Calculations on the (111) surface of L12 Ni3Fe (space group Pm-3m) (4.0 Å film) with DFT-PBEsol yield a mean nearest-neighbor separation of 2.388 Å, a height difference between the highest and lowest nuclei in the film of 1.952 Å and a shortest interatomic distance of 2.388 Å.
With PBE+D3(BJ), we obtain for a sheet of ZrSe3 (space group P21/m) (2 layers) a mean nearest-neighbor separation of 2.567 Å, a thickness between the outermost atoms of 15.49 Å and an average interlayer spacing of 9.262 Å.
With DFT-PBE, we obtain for a (110) film of Pd (about 8 Å thick, with Ag for the outermost Pd) a mean nearest-neighbor separation of 2.787 Å, a thickness between the outermost atoms of 7.135 Å and a first-neighbor distance from a substitutional site to the film's host atoms of 2.823 Å.
With DFT-PBE, we obtain for the (110) surface of tetragonal La2AuZn intermetallic (space group P4/mmm, No. 123) (8.0 Å slab) a mean nearest-neighbor separation of 3.180 Å, a height difference between the highest and lowest nuclei in the film of 5.273 Å and a shortest interatomic distance of 3.089 Å.
Calculations on B2 CoFe(110) surface (11.9 Å slab) with DFT-PBEsol yield a mean nearest-neighbor separation of 2.394 Å, a height difference between the highest and lowest nuclei in the film of 9.967 Å and a shortest interatomic distance of 2.328 Å.
With DFT-PBEsol, we obtain for hexagonal Fe2AsI(11-20) surface (space group P-6m2, No. 187) (3.7 Å slab) a mean nearest-neighbor separation of 2.443 Å, a height difference between the highest and lowest nuclei in the film of 2.643 Å and a shortest interatomic distance of 2.347 Å.
Calculations on orthorhombic W3Ge2Si4(010) surface (space group Fmm2, No. 42) (6.9 Å slab) with DFT-PBE yield a mean nearest-neighbor separation of 2.551 Å, a height difference between the highest and lowest nuclei in the film of 5.161 Å and a shortest interatomic distance of 2.495 Å.
Calculations on orthorhombic silver lithium sulfide AgLiS(100) surface (space group Cmcm, No. 63) (6.8 Å slab) with DFT (LDA) yield a mean nearest-neighbor separation of 2.347 Å, a height difference between the highest and lowest nuclei in the film of 4.702 Å and a shortest interatomic distance of 2.326 Å.
With DFT-PBEsol, we obtain for monoclinic ordered HfSi0.5Sn0.5(010) surface (space group P21/m, No. 11) (7.8 Å slab) a mean nearest-neighbor separation of 2.643 Å, a height difference between the highest and lowest nuclei in the film of 6.624 Å and a shortest interatomic distance of 2.396 Å.
Calculations on a freestanding sheet of rhombohedral nickel titanium chloride NiTiCl6 (space group R3, No. 146) (1L) with PBE+D3(BJ) yield a mean nearest-neighbor separation of 2.356 Å, a thickness between the outermost atoms of 2.720 Å and a unit-cell edge length a of 6.002 Å.
Calculations on monoclinic ordered In0.5Al0.5BSb2(010) surface (space group Cm, No. 8) (6.1 Å slab) with DFT-PBEsol yield a mean nearest-neighbor separation of 2.276 Å, a height difference between the highest and lowest nuclei in the film of 4.889 Å and a shortest interatomic distance of 1.731 Å.
With DFT-PBEsol, we obtain for a (0001)-oriented film of Fe3Sn intermetallic (about 8 Å thick, with silicon in place of the outermost tin) a mean nearest-neighbor separation of 2.462 Å, a thickness between the outermost atoms of 6.143 Å and a first-neighbor distance from a substitutional site to the film's host atoms of 2.522 Å.
With DFT-PBEsol, we obtain for the (11-20) surface of TiAl (space group P-6m2) (7.1 Å film) a mean nearest-neighbor separation of 2.719 Å, a height difference between the highest and lowest nuclei in the film of 5.491 Å and a shortest interatomic distance of 2.683 Å.
Calculations on tetragonal ZrCuSiP(100) surface (space group P4/nmm, No. 129) (7.1 Å slab) with DFT-PBEsol yield a mean nearest-neighbor separation of 2.418 Å, a height difference between the highest and lowest nuclei in the film of 5.609 Å and a shortest interatomic distance of 2.262 Å.
Calculations on a freestanding sheet of monoclinic Sn3S2Se4 (space group C2/m, No. 12) (2 layers thick) with r2SCAN+D3(BJ) yield a mean nearest-neighbor separation of 2.643 Å, a thickness between the outermost atoms of 9.387 Å and an average interlayer spacing of 6.191 Å.
With DFT-PBE, we obtain for the (010) surface of WGeSi (space group Cmcm) (8.1 Å film) a mean nearest-neighbor separation of 2.592 Å, a height difference between the highest and lowest nuclei in the film of 7.193 Å and a shortest interatomic distance of 2.491 Å.
With DFT-PBEsol, we obtain for tetragonal ordered Ga0.5Al0.5N(110) surface (space group P4/mmm, No. 123) (8.3 Å slab) a mean nearest-neighbor separation of 2.042 Å, a height difference between the highest and lowest nuclei in the film of 6.360 Å and a shortest interatomic distance of 1.988 Å.
Calculations on tetragonal lead strontium niobium oxide PbSrNb2O6(100) surface (space group I-42m, No. 121) (8.6 Å slab) with DFT-PBE yield a mean nearest-neighbor separation of 2.080 Å, a height difference between the highest and lowest nuclei in the film of 8.576 Å and a shortest interatomic distance of 1.849 Å.
Calculations on monoclinic potassium antimonide KSb(010) surface (space group P21/c, No. 14) (14.2 Å slab) with DFT-PBE yield a mean nearest-neighbor separation of 3.206 Å, a height difference between the highest and lowest nuclei in the film of 12.90 Å and a shortest interatomic distance of 2.765 Å.
Calculations on the (100) surface of Al3In (space group I4/mmm) (8.4 Å film) with DFT-PBE yield a mean nearest-neighbor separation of 2.967 Å, a height difference between the highest and lowest nuclei in the film of 7.176 Å and a shortest interatomic distance of 2.911 Å.
Calculations on the (11-20) surface of trigonal MnFeCo intermetallic (space group P3m1, No. 156) (6.1 Å slab) with DFT-PBEsol (remark: doubtful) yield a mean nearest-neighbor separation of 2.369 Å, a height difference between the highest and lowest nuclei in the film of 5.069 Å and a shortest interatomic distance of 2.337 Å.
Calculations on 211 MAX phase V2AlC(10-10) surface (12.6 Å slab) with DFT-PBE yield a mean nearest-neighbor separation of 2.173 Å, a height difference between the highest and lowest nuclei in the film of 11.61 Å and a shortest interatomic distance of 1.950 Å.
Calculations on trigonal mercury titanium nitride HgTiN2(11-20) surface (space group P3m1, No. 156) (3.4 Å slab) with DFT-PBE yield a mean nearest-neighbor separation of 1.874 Å, a height difference between the highest and lowest nuclei in the film of 1.739 Å and a shortest interatomic distance of 1.759 Å.
With DFT-PBE, we obtain for monoclinic KSbSe2(001) surface (space group P2/c, No. 13) (18.8 Å slab) a mean nearest-neighbor separation of 2.767 Å, a height difference between the highest and lowest nuclei in the film of 16.05 Å and a shortest interatomic distance of 2.512 Å.